First-principles data

Within RPBE, a sheet of NiTiO2Br2 is found to have a total magnetic moment per atom of 0.33 μ_B/atom. trigonal CrFeSeTe (P3m1, trigonal) was studied in DFT (PBE), where its total magnetic moment per atom equals 1.00 μ_B/atom. Within HSE03, VCuBr2F (P2/m) (at 10 GPa) is found to have a total magnetic moment per atom of 0.60 μ_B/atom. cubic Mg4ReN4 (P-43m, cubic) was studied in LAK, where its total magnetic moment per atom equals 0.00 μ_B/atom. Li2CdMn3O8 (R-3m) (+3% biaxial strain in the (11-20) plane) was studied in DFT (r2SCAN), where its total magnetic moment per atom equals 0.64 μ_B/atom. trigonal ScMo4Cr2O17 (P-3m1, trigonal) was studied in DFT (r2SCAN), where its total magnetic moment per atom equals 0.00 μ_B/atom. orthorhombic GdRu2B2 (Fddd, orthorhombic) was studied in PBE+U, where its total magnetic moment per atom equals 1.41 μ_B/atom. cubic La2CoSnO6 (Fm-3m, cubic) was studied in DFT (r2SCAN), where its total magnetic moment per atom equals 0.30 μ_B/atom. Within rev-vdW-DF2, rhombohedral nickel chlorostannate (R3, rhombohedral) is found to have a total magnetic moment per atom of 0.25 μ_B/atom. Sr2FeO3F (P4/nmm) was studied in PBE+U, where its total magnetic moment per atom equals 0.00 μ_B/atom. Within DFT (PBE), tetragonal Ba2RuTiO6 (P4/mmm, tetragonal) (remark: doubtful) is found to have a total magnetic moment per atom of 0.07 μ_B/atom. Within SCAN, orthorhombic CeCuZn (Imm2, orthorhombic) is found to have a total magnetic moment per atom of 0.22 μ_B/atom. Within LAK, L11 NiCu is found to have a total magnetic moment per atom of 0.30 μ_B/atom. cubic ordered Ba0.5Sr0.5CrO3 (Fm-3m, cubic) was studied in vdW-DF2, where its total magnetic moment per atom equals 0.00 μ_B/atom. cubic MgCoTi4O8 (F-43m, cubic) was studied in DFT (PBEsol) (remark: doubtful), where its total magnetic moment per atom equals 0.07 μ_B/atom. Within DFT (r2SCAN), tetragonal barium manganese arsenide (I4/mmm, tetragonal) (remark: not the ground state) is found to have a total magnetic moment per atom of 1.35 μ_B/atom.